| Crystal | Symmetry | Theory | B<sub>0</sub> [GPa] |
|---|---|---|---|
| TiSiN2O | Cc | MACE-MPA-0 (machine-learned potential) | 78 |
| AuCuSn<sub>2</sub> | P3m1, No. 156 | SevenNet-0 (machine-learned potential) | 75 |
| LaYTaNbO<sub>8</sub> | C2, No. 5 | MACE-MPA-0 (machine-learned potential) | 130 |
| ordered Si<sub>0.25</sub>Ge<sub>0.75</sub> | P-4m2, No. 115 | GFN1-xTB (tight binding) | 73 |
| ordered In<sub>0.5</sub>Ga<sub>1.5</sub>S<sub>3</sub> | R3, No. 146 | PBE | 78 |
| Cd<sub>2</sub>Hg<sub>2</sub>MgZnTe<sub>6</sub> | C2, No. 5 | MACE-MPA-0 (machine-learned potential) | 36 |
| HfZrNiP | P2<sub>1</sub>/m, No. 11 | PET-OMat-S (machine-learned potential) | 156 |
| Ta2NbGe6 | C222 | PBE | 148 |
| InGa<sub>2</sub>P<sub>2</sub>As | Cm, No. 8 | PBEsol | 73 |
| InAlGa4N6 | #8 | PBEsol | 179 |
| Ta<sub>4</sub>VC<sub>5</sub> | Immm, No. 71 | PET-OMat-S (machine-learned potential) | 306 |
| ordered AlAs<sub>0.25</sub>P<sub>0.75</sub> | P6<sub>3</sub>mc, No. 186 | PET-OMat-S (machine-learned potential) | 78 |